Relaxed structures from a DFT study of an As vacancy near the interface of HfO2 on GaAs(110)

They can include metastable forms and reference structures, such as a clean host or a free molecule. Learned potentials proposed many of the starting structures, and made any amorphous part.

A periodic cell (As47Ga48H4Hf39O78, net moment 1 μB), relaxed in r2SCAN:
216
Lattice="11.3358 0 0 0 12.0234 0 -0.0142 0.5917 27.5038" pbc="T T T"
As 7.044 0.126 0.025
Ga 8.198 2.287 0.108
As 1.244 0.121 0.313
As 6.886 4.386 0.289
Ga 2.824 2.069 0.462
As 1.313 4.055 0.467
Ga 8.69 10.379 0.492
Ga 8.504 6.165 0.636
Ga 2.657 10.166 0.576
As 1.288 8.093 0.725
As 7.331 8.321 0.67
Ga 2.624 6.042 0.809
Ga 5.844 0.211 2.234
As 9.81 2.201 2.237
Ga 0.01 0.249 2.417
Ga 5.657 4.193 2.43
As 4.308 10.26 2.387
As 4.288 2.141 2.451
Ga 11.315 4.103 2.519
As 4.308 6.221 2.533
Ga 5.695 8.253 2.531
As 9.949 6.156 2.581
As 9.951 10.267 2.575
Ga 11.254 8.219 2.711
As 1.422 0.239 4.449
As 7.075 0.205 4.396
Ga 8.52 2.191 4.359
Ga 2.864 10.269 4.421
Ga 2.908 2.192 4.484
As 1.447 4.18 4.515
As 7.072 4.175 4.451
Ga 2.85 6.206 4.529
Ga 8.475 6.177 4.529
As 7.094 8.215 4.535
Ga 8.486 10.245 4.531
As 1.464 8.235 4.575
Ga 5.681 0.219 6.421
As 9.923 2.22 6.423
Ga 0.009 0.221 6.477
As 4.25 2.211 6.528
Ga 5.675 4.202 6.478
As 4.258 6.207 6.544
As 9.937 6.213 6.501
Ga 5.658 8.232 6.52
As 4.252 10.245 6.454
As 9.934 10.228 6.517
Ga 0.029 4.208 6.556
Ga 0.017 8.227 6.555
As 7.126 0.213 8.411
As 1.401 0.215 8.511
Ga 2.791 2.225 8.515
Ga 8.532 2.24 8.462
As 7.085 4.222 8.486
Ga 8.502 6.229 8.482
As 1.446 8.221 8.539
As 7.076 8.236 8.522
Ga 2.833 10.249 8.466
Ga 8.536 10.221 8.537
Ga 2.842 6.207 8.566
As 1.391 4.235 8.651
Ga 5.7 12.218 10.385
As 4.258 2.216 10.484
As 9.969 2.262 10.492
Ga 5.658 4.242 10.495
As 9.892 6.257 10.489
Ga 0.044 8.199 10.548
Ga 5.633 8.248 10.518
As 9.989 10.218 10.539
As 4.215 10.254 10.481
Ga 0.015 0.244 10.55
As 4.22 6.22 10.604
Ga 0.013 4.287 10.771
As 7.27 12.233 12.269
Ga 8.405 6.291 12.431
Ga 8.532 2.297 12.463
As 7.078 4.238 12.453
As 7.017 8.278 12.507
Ga 8.558 10.162 12.521
Ga 2.753 10.255 12.484
Ga 3.181 1.831 12.615
As 1.448 8.187 12.585
As 1.351 12.269 12.648
Ga 2.977 6.196 12.784
Ga 0.632 5.029 13.398
H 11.164 2.981 13.84
Ga 5.653 12.072 13.97
As 9.846 6.111 14.338
Ga 11.126 8.202 14.404
As 4.109 10.239 14.444
As 9.941 2.34 14.505
Ga 5.764 4.213 14.51
As 4.371 2.125 14.645
Ga 5.686 8.325 14.567
Ga 11.064 12.221 14.61
As 9.757 10.191 14.681
As 4.403 6.23 14.831
O 1.304 5.221 15.126
O 6.453 11.648 15.617
H 6.605 8.594 15.802
O 7.075 4.127 15.925
O 0.427 8.046 16.282
O 0.141 0.61 16.484
Hf 8.405 5.595 16.717
Hf 1.57 6.246 16.708
Hf 4.398 11.898 16.679
O 8.705 7.85 17.168
Hf 10.27 9.037 17.334
O 9.028 3.8 17.389
O 6.571 6.267 17.405
Hf 7.285 11.614 17.375
O 3.099 1.175 17.481
O 5.875 1.182 17.487
O 8.538 1.297 17.54
Hf 10.393 2.3 17.463
O 2.751 10.728 17.5
Hf 6.946 2.871 17.592
O 2.869 4.905 17.622
O 3.199 7.472 17.605
O 5.089 3.776 17.795
O 0.156 5.515 17.849
O 5.398 10.504 17.84
O 9.016 10.638 17.809
Hf 4.64 5.932 17.93
O 1.073 2.475 18.133
Hf 1.309 12.173 18.053
Hf 3.192 3.03 18.347
Hf 3.699 9.255 18.489
O 8.74 5.949 18.739
O 0.07 10.419 18.714
Hf 7.429 7.548 18.894
O 10.663 7.901 19.032
O 10.801 0.967 19.054
O 5.27 7.738 19.182
O 7.319 11.808 19.471
O 7.164 3.206 19.637
Hf 10.589 5.843 19.569
Hf 9.392 11.68 19.592
O 10.462 3.541 19.7
O 7.674 9.268 19.825
O 4.914 5.219 19.935
O 2.157 9.035 19.865
O 1.922 0.692 19.979
O 4.323 2.156 20.021
O 2.228 3.775 20.008
O 4.186 10.363 20.22
Hf 0.707 2.424 20.399
Hf 0.168 9.108 20.377
Hf 6.28 10.49 20.583
O 7.245 6.826 20.799
O 8.982 1.266 20.947
Hf 8.791 3.413 20.907
Hf 5.531 3.453 20.928
O 0.671 6.382 20.993
O 10.148 10.588 21.093
Hf 3.486 0.591 21.227
O 9.411 5.316 21.199
Hf 5.256 6.78 21.229
O 3.291 7.063 21.447
Hf 2.264 5.168 21.542
O 5.432 12.121 21.562
O 10.044 8.044 21.695
Hf 3.133 9.162 21.743
O 5.298 8.819 21.846
O 0.179 1.287 22.07
O 0.91 3.692 22.104
O 7.225 4.343 22.092
O 4.113 4.287 22.216
O 1.148 8.905 22.239
O 7.529 10.845 22.298
Hf 8.187 6.269 22.549
O 2.907 1.868 22.583
O 3.064 11.065 22.569
O 5.936 2.323 22.686
Hf 9.198 9.585 22.741
Hf 9.681 0.909 22.849
O 9.326 3.002 22.837
Hf 0.196 7.245 23.065
O 5.87 6.505 23.158
O 7.747 8.267 23.324
O 1.771 5.888 23.371
Hf 6.265 12.272 23.36
O 9.995 6.044 23.609
Hf 0.962 2.416 23.733
O 10.03 11.153 23.8
Hf 4.229 3.053 23.937
Hf 5.81 8.65 23.882
O 3.537 8.816 23.935
O 7.911 1.139 24.019
Hf 7.593 3.188 23.982
O 10.252 8.6 24.189
O 5.543 10.607 24.273
O 4.609 0.965 24.475
O 7.812 5.327 24.461
O 10.723 1.458 24.602
Hf 3.43 11.399 24.554
O 1.724 12.443 24.669
O 2.436 3.22 24.832
O 4.005 5.061 24.767
O 0.187 4.23 24.906
O 5.92 3.541 24.999
Hf 5.822 5.694 25.172
O 0.886 7.279 25.167
Hf 2.032 5.259 25.285
O 0.955 9.878 25.337
Hf 9.81 5.089 25.373
Hf 11.303 11.68 25.396
O 5.699 7.632 25.544
Hf 2.555 8.547 25.66
O 8.805 3.376 25.782
Hf 10.729 8.582 26.091
O 3.417 10.325 26.309
O 3.11 6.779 26.431
O 9.735 6.785 26.57
O 10.005 10.438 26.608
H 3.875 2.645 26.822
H 6.41 8.873 26.982

A periodic cell (As47Ga48H4Hf39O78, net moment 1 μB), relaxed in r2SCAN:
216
Lattice="11.3358 0 0 0 12.0234 0 -0.0142 0.5917 27.5038" pbc="T T T"
As 7.046 0.128 0.025
Ga 8.205 2.286 0.118
As 1.243 0.118 0.314
As 6.887 4.384 0.287
Ga 2.824 2.068 0.464
As 1.31 4.055 0.47
Ga 8.689 10.379 0.497
Ga 8.504 6.164 0.638
Ga 2.657 10.163 0.579
As 1.286 8.09 0.721
As 7.332 8.32 0.67
Ga 2.623 6.039 0.811
Ga 5.843 0.213 2.237
As 9.815 2.204 2.233
Ga 0.012 0.249 2.421
Ga 5.656 4.193 2.431
As 4.308 10.26 2.387
As 4.285 2.142 2.453
Ga 11.318 4.106 2.534
As 4.306 6.222 2.533
Ga 5.695 8.253 2.533
As 9.948 6.157 2.583
As 9.952 10.269 2.577
Ga 11.254 8.22 2.712
As 7.074 0.209 4.397
Ga 8.521 2.195 4.351
As 7.07 4.177 4.45
Ga 2.865 10.274 4.423
As 1.424 0.244 4.452
Ga 2.909 2.197 4.494
As 1.445 4.183 4.538
Ga 2.849 6.207 4.534
Ga 8.476 6.177 4.535
As 7.095 8.217 4.536
Ga 8.486 10.25 4.536
As 1.467 8.237 4.574
Ga 5.685 0.229 6.43
As 9.934 2.225 6.401
Ga 0.018 0.228 6.488
As 4.243 2.216 6.54
Ga 5.671 4.2 6.479
As 4.257 6.209 6.549
As 9.936 6.215 6.508
Ga 5.65 8.239 6.516
As 9.941 10.236 6.517
As 4.25 10.255 6.455
Ga 0.036 4.213 6.601
Ga 0.013 8.23 6.55
As 7.131 0.222 8.416
Ga 8.546 2.245 8.43
As 1.404 0.236 8.525
As 7.089 4.22 8.478
Ga 8.495 6.231 8.485
As 1.445 8.231 8.533
As 7.084 8.249 8.505
Ga 8.543 10.235 8.537
Ga 2.824 10.268 8.464
Ga 2.815 2.245 8.558
Ga 2.817 6.206 8.558
As 1.379 4.239 8.725
As 10.005 2.294 10.429
Ga 5.685 12.241 10.388
As 4.23 2.194 10.548
Ga 5.651 4.177 10.479
As 9.875 6.25 10.489
Ga 0.022 8.188 10.523
Ga 5.641 8.289 10.491
As 10 10.228 10.543
As 4.203 10.267 10.477
Ga 0.025 0.258 10.583
As 4.271 6.215 10.557
Ga 0.038 4.324 10.935
Ga 8.526 2.296 12.344
As 7.266 12.233 12.267
Ga 8.354 6.301 12.4
As 7.065 4.227 12.451
As 7.01 8.309 12.49
Ga 8.572 10.181 12.525
Ga 2.743 10.261 12.484
As 1.431 8.146 12.575
As 1.408 0.278 12.651
Ga 2.912 2.276 12.666
Ga 3.189 6.441 12.754
Ga 0.161 4.63 13.594
Ga 5.641 12.128 13.967
As 10.22 2.434 14.143
As 9.706 6.193 14.381
Ga 11.132 8.189 14.409
As 4.117 10.253 14.432
Ga 5.744 4.137 14.511
Ga 5.688 8.352 14.547
As 4.348 2.098 14.646
Ga 11.155 12.246 14.604
As 9.801 10.224 14.687
As 4.422 6.214 14.816
O 1.271 5.245 14.975
H 9.313 2.677 15.344
O 6.471 11.651 15.611
H 6.604 8.557 15.791
O 7.05 4.111 15.941
O 0.422 8.01 16.275
O 0.093 0.695 16.506
Hf 1.572 6.202 16.617
Hf 8.354 5.595 16.711
Hf 4.389 11.902 16.657
O 8.674 7.873 17.186
O 9.043 3.793 17.335
Hf 10.261 9.036 17.32
O 6.531 6.277 17.41
Hf 7.261 11.595 17.38
O 3.089 1.16 17.493
O 5.872 1.172 17.497
O 2.736 10.722 17.486
O 8.542 1.289 17.63
Hf 10.396 2.305 17.601
Hf 6.937 2.854 17.607
O 2.871 4.869 17.554
O 3.186 7.448 17.597
O 5.097 3.775 17.838
O 0.179 5.488 17.806
O 5.388 10.492 17.816
O 9 10.629 17.82
Hf 4.62 5.923 17.962
Hf 1.3 12.164 18.055
O 1.086 2.452 18.177
Hf 3.2 3.015 18.343
Hf 3.687 9.246 18.474
O 8.736 5.941 18.719
O 0.074 10.393 18.682
Hf 7.418 7.549 18.897
O 10.662 7.879 19.015
O 10.813 0.933 19.111
O 5.256 7.742 19.193
Hf 10.599 5.834 19.525
O 7.286 11.79 19.486
O 7.168 3.21 19.644
O 10.448 3.479 19.649
Hf 9.352 11.673 19.602
O 7.67 9.256 19.849
O 4.884 5.224 19.947
O 2.153 9.027 19.858
O 1.923 0.663 19.982
O 4.326 2.143 20.027
O 2.238 3.774 20.003
O 4.179 10.357 20.212
Hf 0.73 2.401 20.42
Hf 0.162 9.09 20.359
Hf 6.267 10.473 20.602
O 7.239 6.801 20.792
Hf 5.526 3.446 20.932
Hf 8.791 3.402 20.915
O 8.96 1.253 20.961
O 0.67 6.368 20.965
O 10.141 10.566 21.076
Hf 3.488 0.577 21.23
O 9.43 5.297 21.168
Hf 5.251 6.781 21.241
Hf 2.261 5.166 21.535
O 3.285 7.06 21.454
O 5.426 12.103 21.58
O 10.036 8.023 21.69
Hf 3.123 9.157 21.739
O 5.291 8.815 21.852
O 0.172 1.277 22.08
O 0.902 3.686 22.096
O 7.235 4.337 22.092
O 4.111 4.28 22.218
O 1.138 8.896 22.225
O 7.53 10.839 22.312
Hf 8.2 6.261 22.536
O 2.894 1.863 22.571
O 3.055 11.055 22.57
O 5.934 2.318 22.68
Hf 9.198 9.573 22.735
O 9.331 2.997 22.842
Hf 9.673 0.899 22.858
Hf 0.194 7.237 23.061
O 5.867 6.5 23.161
O 7.745 8.255 23.314
O 1.763 5.877 23.365
Hf 6.263 12.266 23.373
O 10 6.025 23.596
Hf 0.951 2.415 23.74
O 10.031 11.142 23.796
Hf 4.226 3.049 23.936
Hf 5.809 8.645 23.889
O 3.535 8.81 23.935
O 7.909 1.138 24.028
Hf 7.597 3.187 23.988
O 10.252 8.587 24.183
O 5.539 10.601 24.281
O 4.601 0.961 24.47
O 7.815 5.329 24.455
O 10.715 1.451 24.61
Hf 3.422 11.392 24.555
O 1.721 12.444 24.668
O 2.433 3.217 24.827
O 4.003 5.056 24.768
O 0.185 4.222 24.905
O 5.918 3.537 24.994
Hf 5.822 5.688 25.175
O 0.886 7.272 25.161
Hf 2.031 5.256 25.285
O 0.954 9.874 25.328
Hf 9.809 5.088 25.372
Hf 11.302 11.674 25.4
O 5.699 7.626 25.547
Hf 2.553 8.541 25.663
O 8.804 3.377 25.779
Hf 10.729 8.578 26.089
O 3.415 10.32 26.309
O 3.108 6.773 26.428
O 9.735 6.784 26.565
O 10.004 10.432 26.605
H 3.871 2.647 26.819
H 6.41 8.879 26.983

A periodic cell (As47Ga48H4Hf39O78, net moment 1 μB), relaxed in r2SCAN:
216
Lattice="11.3358 0 0 0 12.0234 0 -0.0142 0.5917 27.5038" pbc="T T T"
As 7.048 0.13 0.027
Ga 8.205 2.289 0.117
As 1.247 0.121 0.315
As 6.888 4.388 0.287
Ga 2.827 2.071 0.466
As 1.314 4.057 0.471
Ga 8.691 10.381 0.497
Ga 8.505 6.167 0.638
Ga 2.66 10.166 0.58
As 1.289 8.093 0.724
As 7.333 8.323 0.67
Ga 2.627 6.042 0.813
Ga 5.845 0.215 2.238
As 9.816 2.205 2.232
Ga 0.013 0.251 2.42
Ga 5.659 4.197 2.431
As 4.31 10.262 2.389
As 4.289 2.145 2.454
Ga 11.318 4.108 2.532
As 4.309 6.225 2.534
Ga 5.698 8.255 2.534
As 9.95 6.159 2.583
As 9.953 10.271 2.578
Ga 11.255 8.222 2.714
Ga 8.521 2.196 4.349
As 1.427 0.244 4.449
As 7.075 0.21 4.399
As 7.072 4.179 4.45
Ga 2.866 10.272 4.423
Ga 2.909 2.199 4.491
As 1.446 4.185 4.534
Ga 2.851 6.21 4.534
Ga 8.478 6.179 4.535
As 7.097 8.218 4.537
Ga 8.487 10.249 4.536
As 1.466 8.238 4.577
Ga 5.678 0.225 6.427
As 9.932 2.227 6.4
Ga 0.013 0.226 6.476
As 4.246 2.219 6.537
Ga 5.673 4.209 6.478
As 4.257 6.212 6.546
As 9.939 6.218 6.506
Ga 5.658 8.237 6.522
As 4.251 10.249 6.455
As 9.941 10.233 6.518
Ga 0.036 4.216 6.594
Ga 0.021 8.23 6.561
As 7.129 0.216 8.411
Ga 8.536 2.244 8.424
As 1.404 0.222 8.511
Ga 2.783 2.243 8.529
As 7.091 4.225 8.476
Ga 8.501 6.236 8.483
As 1.448 8.22 8.546
As 7.081 8.246 8.519
Ga 8.543 10.225 8.538
Ga 2.827 10.252 8.466
Ga 2.854 6.207 8.58
As 1.381 4.251 8.712
As 9.99 2.288 10.421
Ga 5.697 12.217 10.383
Ga 0.009 0.254 10.546
As 4.27 2.222 10.481
Ga 5.657 4.257 10.479
As 9.879 6.261 10.491
Ga 5.628 8.259 10.505
As 9.998 10.218 10.544
As 4.205 10.256 10.481
As 4.231 6.232 10.613
Ga 0.045 8.19 10.56
Ga 0.021 4.321 10.9
As 7.275 12.235 12.265
Ga 8.531 2.305 12.354
Ga 8.362 6.312 12.405
As 7.07 4.238 12.451
As 6.998 8.305 12.507
Ga 2.742 10.202 12.486
Ga 8.569 10.171 12.526
Ga 3.179 1.865 12.608
As 1.463 8.105 12.588
As 1.378 12.257 12.639
Ga 2.946 6.049 12.818
Ga 0.209 4.681 13.571
Ga 5.662 12.078 13.97
As 10.239 2.464 14.137
As 9.731 6.209 14.372
Ga 11.15 8.217 14.391
As 4.113 10.243 14.442
Ga 5.76 4.201 14.517
As 4.372 2.117 14.647
Ga 5.68 8.323 14.578
Ga 11.128 12.272 14.629
As 9.796 10.24 14.69
As 4.408 6.218 14.862
O 1.252 5.216 15.04
H 9.335 2.69 15.345
O 6.465 11.65 15.619
H 6.606 8.597 15.808
O 7.076 4.114 15.934
O 0.425 8.024 16.276
O 0.096 0.711 16.513
Hf 1.566 6.214 16.645
Hf 8.379 5.607 16.717
Hf 4.395 11.897 16.67
O 8.693 7.877 17.185
O 9.053 3.806 17.348
Hf 10.275 9.043 17.323
O 6.562 6.274 17.418
Hf 7.277 11.613 17.384
O 3.096 1.175 17.481
O 5.878 1.186 17.483
O 2.744 10.733 17.496
O 8.547 1.303 17.62
Hf 10.405 2.323 17.614
Hf 6.943 2.869 17.603
O 2.863 4.884 17.591
O 3.185 7.464 17.601
O 5.095 3.778 17.808
O 0.171 5.493 17.828
O 5.394 10.506 17.832
O 9.011 10.641 17.822
Hf 4.625 5.936 17.916
Hf 1.308 12.177 18.06
O 1.095 2.459 18.187
Hf 3.207 3.027 18.354
Hf 3.693 9.251 18.483
O 8.749 5.955 18.73
O 0.084 10.405 18.689
Hf 7.429 7.556 18.897
O 10.675 7.891 19.02
O 10.817 0.94 19.116
O 5.265 7.75 19.183
Hf 10.602 5.849 19.543
O 7.294 11.802 19.483
O 7.172 3.217 19.642
Hf 9.361 11.675 19.609
O 10.454 3.482 19.658
O 7.681 9.269 19.845
O 4.905 5.222 19.936
O 2.16 9.032 19.864
O 1.932 0.669 19.984
O 4.335 2.15 20.026
O 2.244 3.775 20.019
O 4.182 10.366 20.22
Hf 0.736 2.407 20.431
Hf 0.171 9.102 20.366
Hf 6.272 10.479 20.599
O 7.248 6.815 20.794
Hf 8.794 3.405 20.918
Hf 5.533 3.457 20.931
O 8.965 1.257 20.965
O 0.677 6.378 20.98
O 10.151 10.575 21.085
Hf 3.497 0.582 21.232
O 9.433 5.298 21.178
Hf 5.257 6.78 21.226
Hf 2.268 5.172 21.543
O 3.293 7.063 21.454
O 5.436 12.112 21.577
O 10.044 8.031 21.691
Hf 3.132 9.162 21.745
O 5.298 8.819 21.848
O 0.178 1.28 22.087
O 0.904 3.692 22.105
O 7.237 4.341 22.092
O 4.117 4.287 22.219
O 1.145 8.902 22.232
O 7.536 10.844 22.309
Hf 8.2 6.265 22.539
O 2.901 1.869 22.572
O 3.063 11.062 22.574
O 5.94 2.323 22.685
Hf 9.203 9.578 22.739
O 9.334 3 22.845
Hf 9.678 0.903 22.864
Hf 0.199 7.242 23.065
O 5.873 6.503 23.154
O 7.751 8.259 23.317
O 1.769 5.884 23.371
Hf 6.268 12.27 23.372
O 10.002 6.033 23.6
Hf 0.956 2.419 23.747
O 10.034 11.146 23.801
Hf 4.231 3.053 23.936
Hf 5.813 8.647 23.883
O 3.539 8.812 23.935
O 7.913 1.141 24.032
Hf 7.599 3.19 23.99
O 10.257 8.593 24.186
O 5.543 10.604 24.278
O 4.606 0.965 24.472
O 7.817 5.331 24.456
O 10.719 1.455 24.615
Hf 3.428 11.398 24.558
O 1.726 12.448 24.671
O 2.439 3.22 24.832
O 4.007 5.06 24.767
O 0.189 4.226 24.909
O 5.921 3.541 24.997
Hf 5.825 5.694 25.171
O 0.889 7.277 25.166
Hf 2.036 5.26 25.29
O 0.959 9.877 25.332
Hf 9.812 5.091 25.373
Hf 11.307 11.677 25.404
O 5.702 7.63 25.543
Hf 2.558 8.545 25.664
O 8.807 3.38 25.782
Hf 10.733 8.581 26.092
O 3.421 10.323 26.311
O 3.113 6.777 26.431
O 9.737 6.787 26.567
O 10.008 10.435 26.608
H 3.875 2.649 26.822
H 6.411 8.881 26.983

A periodic cell (As47Ga48H4Hf39O78, charge +1), relaxed in r2SCAN:
216
Lattice="11.3358 0 0 0 12.0234 0 -0.0142 0.5917 27.5038" pbc="T T T"
As 7.039 0.112 0.003
Ga 8.193 2.273 0.101
As 1.245 0.109 0.308
As 6.883 4.373 0.287
Ga 2.824 2.051 0.444
As 1.32 4.042 0.446
Ga 8.684 10.371 0.482
Ga 8.492 6.16 0.627
Ga 2.653 10.153 0.574
As 1.287 8.082 0.724
As 7.326 8.315 0.659
Ga 2.62 6.032 0.805
Ga 5.837 0.188 2.204
As 9.805 2.178 2.2
Ga 0.005 0.229 2.4
As 4.289 2.119 2.429
Ga 5.649 4.176 2.416
As 4.304 10.241 2.376
Ga 11.298 4.087 2.466
As 4.308 6.207 2.518
Ga 5.691 8.237 2.512
As 9.943 6.14 2.564
As 9.948 10.25 2.562
Ga 11.245 8.202 2.696
Ga 8.503 2.16 4.301
As 1.419 0.21 4.428
As 7.071 0.172 4.362
As 1.456 4.155 4.431
As 7.069 4.15 4.429
Ga 2.859 10.239 4.399
Ga 2.906 2.158 4.45
Ga 2.846 6.192 4.501
Ga 8.465 6.154 4.502
As 7.095 8.193 4.512
Ga 8.484 10.219 4.508
As 1.457 8.211 4.558
As 9.914 2.18 6.348
Ga 0 0.18 6.442
Ga 5.674 0.174 6.374
Ga 0.007 4.175 6.407
Ga 5.672 4.177 6.449
As 4.25 10.205 6.427
As 4.264 2.174 6.485
As 4.263 6.183 6.511
As 9.931 6.188 6.472
Ga 0.014 8.201 6.532
Ga 5.664 8.2 6.49
As 9.922 10.191 6.503
Ga 8.476 2.182 8.337
As 1.475 4.195 8.426
Ga 8.48 6.203 8.442
Ga 2.856 10.208 8.447
As 7.104 12.176 8.372
Ga 2.827 2.138 8.469
As 7.071 4.191 8.465
Ga 2.876 6.215 8.538
As 1.447 8.195 8.519
As 7.047 8.193 8.52
Ga 8.528 10.172 8.524
As 1.408 12.186 8.469
Ga 11.103 4.228 10.1
As 9.927 2.157 10.349
Ga 5.716 12.184 10.373
As 4.267 2.179 10.455
Ga 5.641 4.218 10.478
As 9.886 6.255 10.477
Ga 0.081 8.185 10.546
Ga 5.602 8.184 10.533
As 4.226 10.219 10.47
As 9.985 10.175 10.527
Ga 0.051 12.198 10.511
As 4.149 6.153 10.636
As 7.311 12.232 12.249
Ga 8.56 2.325 12.364
As 7.061 4.218 12.451
Ga 8.403 6.248 12.45
As 7.027 8.249 12.499
Ga 2.774 10.203 12.478
Ga 8.574 10.151 12.529
Ga 3.192 1.784 12.584
As 1.444 8.156 12.592
As 1.369 12.22 12.624
Ga 2.743 6.019 12.778
Ga 0.533 4.805 13.712
As 10.388 2.561 14.009
Ga 5.695 12.055 13.957
As 9.839 6.183 14.368
Ga 11.147 8.26 14.422
As 4.139 10.232 14.427
Ga 5.731 4.204 14.52
Ga 5.617 8.242 14.523
As 4.381 2.087 14.61
Ga 11.112 12.331 14.639
As 9.783 10.281 14.695
As 4.284 6.167 14.777
H 9.579 2.951 15.244
O 1.262 5.126 15.364
O 6.474 11.66 15.616
H 6.539 8.453 15.766
O 7.06 4.157 15.922
O 0.414 8.065 16.31
O 0.082 0.773 16.511
Hf 8.377 5.654 16.723
Hf 4.39 11.931 16.66
Hf 1.568 6.281 16.823
O 8.688 7.895 17.184
O 9.057 3.849 17.323
Hf 10.26 9.078 17.347
O 6.556 6.305 17.415
Hf 7.277 11.662 17.389
O 3.093 1.214 17.468
O 5.871 1.225 17.462
O 2.741 10.771 17.494
O 8.541 1.351 17.614
Hf 6.941 2.908 17.598
O 3.233 7.514 17.615
Hf 10.404 2.374 17.654
O 2.875 4.95 17.735
O 5.091 3.806 17.804
O 5.387 10.538 17.818
O 9.004 10.679 17.818
O 0.186 5.526 17.979
Hf 4.646 5.962 17.981
Hf 1.303 12.22 18.06
O 1.096 2.487 18.209
Hf 3.215 3.048 18.388
Hf 3.707 9.305 18.489
O 8.728 5.975 18.74
O 0.074 10.443 18.698
Hf 7.426 7.584 18.921
O 10.65 7.943 19.049
O 10.811 0.96 19.124
O 5.283 7.771 19.213
O 7.286 11.821 19.485
O 7.168 3.235 19.643
Hf 10.561 5.923 19.625
Hf 9.36 11.692 19.621
O 10.433 3.485 19.674
O 2.161 9.068 19.868
O 7.705 9.297 19.858
O 1.934 0.685 19.985
O 4.347 2.158 20.029
O 4.937 5.236 19.957
O 2.257 3.762 20.062
O 4.199 10.382 20.229
Hf 0.176 9.15 20.385
Hf 0.73 2.422 20.451
Hf 6.285 10.498 20.622
O 7.257 6.841 20.818
Hf 8.783 3.404 20.93
O 8.954 1.262 20.975
Hf 5.54 3.463 20.956
O 0.677 6.398 21.025
O 10.152 10.605 21.105
Hf 3.498 0.595 21.239
O 9.415 5.296 21.218
Hf 5.264 6.795 21.254
O 3.296 7.072 21.448
Hf 2.268 5.179 21.562
O 5.437 12.123 21.594
O 10.049 8.046 21.691
Hf 3.135 9.171 21.75
O 5.301 8.832 21.866
O 0.172 1.287 22.096
O 0.89 3.707 22.122
O 7.225 4.347 22.108
O 4.12 4.297 22.231
O 1.149 8.921 22.243
O 7.537 10.856 22.325
O 2.898 1.88 22.577
Hf 8.187 6.271 22.572
O 3.065 11.071 22.576
O 5.938 2.326 22.702
Hf 9.2 9.582 22.749
Hf 9.672 0.904 22.874
O 9.325 3.001 22.858
Hf 0.202 7.253 23.072
O 5.877 6.509 23.174
O 7.749 8.27 23.34
O 1.778 5.897 23.384
Hf 6.263 12.277 23.394
O 9.997 6.051 23.615
Hf 0.946 2.426 23.757
O 10.029 11.149 23.811
Hf 4.226 3.055 23.95
Hf 5.81 8.656 23.905
O 3.538 8.816 23.937
O 7.91 1.142 24.048
Hf 7.594 3.19 24.004
O 10.258 8.601 24.19
O 5.54 10.61 24.296
O 4.597 0.969 24.483
O 7.813 5.33 24.477
O 10.713 1.456 24.624
Hf 3.42 11.4 24.564
O 1.721 12.451 24.676
O 2.433 3.222 24.841
O 4.005 5.059 24.777
O 0.185 4.227 24.905
O 5.917 3.541 25.013
Hf 5.818 5.693 25.189
O 0.885 7.279 25.175
Hf 2.034 5.26 25.293
O 0.96 9.878 25.339
Hf 9.813 5.091 25.379
Hf 11.303 11.675 25.406
O 5.688 7.631 25.559
Hf 2.558 8.543 25.663
O 8.808 3.377 25.79
Hf 10.732 8.578 26.095
O 3.419 10.319 26.315
O 3.113 6.776 26.434
O 9.734 6.785 26.573
O 10.006 10.432 26.611
H 3.878 2.624 26.808
H 6.4 8.872 26.976
